compound  space group  case  method  result
AlGaSb₂  R3m  electron carriers  HSE06 with spin–orbit coupling  Seebeck coefficient at 900 K (doping 1e+18 per cm³) -461 μV/K; Seebeck coefficient at 900 K (doping 1e+19 per cm³) -298 μV/K; Seebeck coefficient at 900 K (doping 1e+20 per cm³) -183 μV/K
AlN₇O₂Si₅Sr  P1  electron carriers  r2SCAN with spin–orbit coupling  Seebeck coefficient at 300 K (doping 1e+18 per cm³) -396 μV/K; Seebeck coefficient at 300 K (doping 1e+19 per cm³) -206 μV/K; Seebeck coefficient at 300 K (doping 1e+20 per cm³) -65 μV/K
AlScSe₃  Ama2  -  r2SCAN+rVV10  nearest neighbours (Al–Se) 2.35 Å; nearest neighbours (Sc–Se) 2.65 Å
AlPO4  P63mc  -  r²SCAN  largest electrons' part of the Pockels coefficient 0.23 pm/V